Computed values

Crystal  Symmetry  System  Method  Remark  Result
β-gallium sesquioxide  C2/m, No. 12  As interstitial migration, path: the lowest for long-range travel along one line, charge +3  DFT-r2SCAN  not checked against measurements  migration barrier Em 0.81 eV
Au adatom on Al/Au-terminated fluorite AuAl2(110)  -  bulk-terminated surface  DFT-r2SCAN  this method missed its lab check on pure metals' adatoms; may depend on the cell's size; this ideal face wouldn't be stable in equilibrium  migration energy along [-110] 0.65 eV; migration barrier perpendicular to [-110] 1.20 eV
α-calcium difluoride  -  Cu interstitial migration, path: the lowest for long-range travel, charge +1  DFT-PBEsol  not checked against measurements  migration barrier Em 1.30 eV; migration volume ΔVm = ∂Em/∂P 14.4 Å³; dE_m/dε for in-plane biaxial strain, (001) plane (ε > 0 in tension, min. over orientations) -121 meV/%; dE_m/dε for in-plane biaxial strain, (001) plane (ε > 0 in tension, max. over orientations) -93 meV/%; smallest signed change in migration barrier per unit tensile strain over all orientations, uniaxial stress along [110] -107 meV/%; max. dE_m/dε over orientations (uniaxial stress ∥ [110], tensile ε > 0) 60 meV/%
HfAl  Cmcm  Hf on Al's site paired with one Al vacancy  DFT-r2SCAN  this method missed its lab check on diffusion in compounds; uses lower magnetic states in which it wasn't relaxed  energy barrier for migration in the a direction, Em 1.43 eV; Ea for diffusion ∥ a, including the formation energy, stoichiometric material at 300 °C 4.81 eV; Em along c 0.95 eV; activation energy for diffusion along c (formation + migration), stoichiometric crystal at 300 °C 4.33 eV
HfN (hafnium(III) nitride)  Fm-3m, No. 225  vacancy-mediated migration of Si, Hf-site substitutional–vacancy pair, vacancy also on the Hf site  DFT-r2SCAN  not checked against measurements; activation energies built on it missed their lab check  activation energy for migration in three dimensions 3.96 eV; highest saddle-point energy for solute jumps, relative to the most stable solute–vacancy pair 0.58 eV
Mo2N  I41/amd  Cu migration by the vacancy mechanism, on Mo's site, paired with a vacancy of Mo  optB86b-vdW on r2SCAN geometries  not checked against measurements; the host's order may not be its lowest; the perfect host can distort, which makes this less sure; activation energies built on it missed their lab check  activation energy for migration in three dimensions 2.74 eV; highest saddle-point energy for solute jumps, relative to the most stable solute–vacancy pair 0.05 eV
YSi (yttrium monosilicide)  Cmcm, No. 63  Y_Si-V_Si pair  DFT-PBEsol  the same calculation in r2SCAN missed its lab check on diffusion in compounds; a lower path may exist  migration energy along the b axis 4.19 eV; activation energy Q for diffusion ∥ b, defect formation energy plus migration barrier, stoichiometric compound at 300 °C 9.59 eV
IrAl  Pm-3m, No. 221  Al_{i}  RPBE  the same calculation in r2SCAN missed its lab check on diffusion in compounds; a lower path may exist  migration barrier Em 0.27 eV